Sr4SeS3 (C2/m) / r2SCAN+rVV10 / V$_{zz}$(Se): 0.89 ×10²¹ V/m² / asymmetry parameter η of the Se EFG tensor: 0.72